Calculated properties

RPBE//rev-vdW-DF2 run on SiI3* → SiI2* + I* on the Mo/Si-terminated (110) surface of tetragonal MoSi2 finished: activation barrier relative to the adsorbed reactant = 0.49 eV
optB88-vdW//rev-vdW-DF2 run on BHF(ads) → BH(ads) + F(ads) on the Ir(100) surface (remark: the same calculation in rev-vdW-DF2 missed its lab check) finished: activation barrier relative to the adsorbed reactant = 0.72 eV
rev-vdW-DF2 run on reaction Ru(cymene)(tmm)* → Ru(tmm)* + cymene* on Ru(0001) precovered with 3.8 NH per nm², 1.59 nm² cell, cymene: p-cymene, tmm: trimethylenemethane (remark: this method missed its lab check on clean surfaces' barriers; the path may rise further; only an estimate, as no saddle converged) finished: activation barrier relative to the adsorbed reactant = 1.22 eV
optB88-vdW//rev-vdW-DF2 run on CH3CH(CH3)OH(ads) → CH3CH(CH2)OH(ads) + H(ads) on Mo(110) at a CH2CHCHCH2 precoverage of 1.8 nm⁻², A = 1.12 nm² (remark: the same calculation in rev-vdW-DF2 missed its lab check on clean surfaces' barriers; the layer has a lower arrangement that the search missed) finished: activation barrier relative to the adsorbed reactant = 0.69 eV, transition-state energy relative to that on the clean surface, both referenced to the gas phase = 0.12 eV